| Compound | Space group | Functional | Electron effective mass [m_e] |
|---|---|---|---|
| Ca6Si2O | Fm-3m | DFT-r2SCAN | 0.17 |
| iron aluminate (FeAl$_{2}$O$_{4}$) | Imma, No. 74 | r²SCAN+U | 0.41 |
| AgVAsO6 | C2/c | DFT-r2SCAN | 1.90 |
| BaCu$_{2}$Te$_{2}$ (barium copper telluride) | I4/mmm, No. 139 | r²SCAN+rVV10 | 0.30 |
| Br$_{2}$H$_{3}$I | Cmc2$_{1}$, No. 36 | r²SCAN+rVV10 | 0.46 |
| BaSnS$_{2}$ (barium tin sulfide) | P2$_{1}$/c, No. 14 | r²SCAN+rVV10 | 0.71 |
| CsRb$_{2}$CdBr$_{5}$ (cesium rubidium cadmium bromide) | I4/mcm, No. 140 | r²SCAN+rVV10 | 0.49 |
| Rb$_{4}$KCu$_{3}$F$_{12}$ (rubidium potassium copper fluoride) | I4/mmm, No. 139 | DFT-r2SCAN | 1.40 |
| Cs$_{3}$H$_{3}$O$_{8}$P$_{2}$ | Cm, No. 8 | DFT-r2SCAN | 0.46 |
| barysilite MnO$_{21}$Pb$_{8}$Si$_{6}$ | - | r²SCAN+U | 2.00 |
| F$_{4}$GeMn | Pmn2$_{1}$, No. 31 | r²SCAN+U | 0.92 |
| HoY$_{2}$N$_{3}$ (holmium yttrium nitride) | P$\bar{3}$m1, No. 164 | DFT-r2SCAN | 0.22 |
| Br$_{4}$Na$_{2}$NpO$_{2}$ | C2/m, No. 12 | r²SCAN+rVV10 | 39.00 |
| K$_{2}$O$_{8}$Se$_{2}$Sr | R$\bar{3}$m, No. 166 | DFT-r2SCAN | 0.56 |
| Sr$_{2}$NiHfS$_{5}$ (strontium nickel hafnium sulfide) | Cmc2$_{1}$, No. 36 | DFT-r2SCAN | 1.80 |
| LiCuMg2O4 | C2/c | DFT-r2SCAN | 0.85 |
| BaGaB$_{4}$O$_{8}$(OH)·H$_{2}$O | C2/c, No. 15 | DFT-r2SCAN | 0.57 |
| Rb2SeS | Cmcm | r²SCAN+rVV10 | 0.67 |
| SrScInBr$_{6}$ (strontium scandium indium bromide) | P$\bar{3}$1c, No. 163 | r²SCAN+rVV10 | 2.60 |
| Rb2Pb(OH)6 | R-3 | DFT-r2SCAN | 0.53 |
| BrClRh$_{2}$Te$_{2}$ | Cm, No. 8 | r²SCAN+rVV10 | 0.49 |
| Tutton salt Tl$_{2}$Mn(SeO$_{4}$)$_{2}$·6H$_{2}$O | - | r²SCAN+U | 1.20 |
| Cs$_{2}$U$_{2}$W$_{2}$O$_{13}$ (cesium uranium tungsten oxide) | P$\bar{1}$, No. 2 | DFT-r2SCAN | 2.30 |
| ordered Cs$_{0.4}$Li$_{0.6}$I | C2/m, No. 12 | r²SCAN+rVV10 | 0.45 |
| Li4CoF6 | Cmcm | r²SCAN+U | 44.00 |
| Na2AgMnCl5 | Cmc21 | r²SCAN+U | 0.46 |
| CrISe | Cmcm, No. 63 | r²SCAN+rVV10 | 0.72 |
| alpha-lead orthovanadate | C2, No. 5 | DFT-r2SCAN | 2.30 |
| H$_{2}$O$_{6}$PuSb | P$\bar{1}$, No. 2 | DFT-r2SCAN | 5.10 |
| cesium manganese iodide (CsMnI$_{3}$) | P6$_{3}$/mmc, No. 194 | r²SCAN+U+rVV10 | 1.40 |
| C$_{11}$H$_{11}$NO$_{2}$ | P2$_{1}$, No. 4 | r²SCAN+rVV10 | 11.00 |
| Ba$_{2}$CoRuO$_{6}$ (barium cobalt ruthenium oxide) | Cm, No. 8 | r²SCAN+U | 2.70 |